Calculated properties

W8V3Ti in P-4m2
functional: DFT (r2SCAN)
volume: 16.8 Å³/atom

NbCaNO2 in I4/mcm
functional: GAM
energy of formation: -1.76 eV/atom

Sn2Pt5 in P4/mmm, under uniaxial strain of -1% in the [110] direction
functional: DFT (PBEsol)
calculated band gap: 0.00 eV

palmierite-type Nb2Ba3O8 in R-3m, -1% equibiaxial strain in (0001)
functional: hybrid DFT (HSE06)
calculated smallest direct gap: 6.285 eV